compound & symmetry & system & method & remark & result \\
\hline
2H-aluminum nitride & - & vacancy–Li complex (Va$_{\mathrm{N}}$–Li$_{\mathrm{Al}}$), charge -2, spin 1/2, about Cs symmetry, nucleus: N with 3 Al at 1.83 Å and 1 Li at 2.02 Å, 4.87 Å from the atom with the most spin & r2SCAN on HSE06 geometries & - & C$_{Q}$(¹⁴N) -0.47 MHz; spin-up minus spin-down electron count in the atom's Voronoi cell 0.006 electrons \\
hexagonal boron nitride & - & O–Mg complex (O$_{\mathrm{N}}$–Mg$_{\mathrm{B}}$), at the measured lattice, charge +1, spin 1/2, about Cs symmetry, nucleus: N with 3 B at 1.44 to 1.45 Å, 2.43 Å from the atom with the most spin, mean of 2 alike, the higher in isotropic coupling's size of 2 such & r2SCAN on HSE06 geometries & - & C$_{Q}$(¹⁴N) 0.16 MHz; spin-up minus spin-down electron count in the atom's Voronoi cell 0.030 electrons \\
beta-Si3N4 & P63/m & C on Si's site next to Hf on Si's site, charge -1, spin 1/2, about Cs symmetry, nucleus: N with 1 C at 1.46 Å and 2 Si at 1.74 to 1.78 Å, 1.46 Å from the atom with the most spin, mean of 2 alike & PBEsol on HSE06 geometries & the sign means little, as η is near 1 & C$_{Q}$(¹⁴N) -3.07 MHz \\
wurtzite GaN & P63mc & Pt on Ga's site, charge -1, spin 1, about C3v symmetry, nucleus: N with 3 Ga at 1.90 to 1.91 Å and 1 Pt at 2.18 Å, 2.18 Å from the atom with the most spin, mean of 3 alike & r2SCAN on HSE06 geometries & - & C$_{Q}$(¹⁴N) 0.63 MHz; spin-up minus spin-down electron count in the atom's Voronoi cell 0.197 electrons \\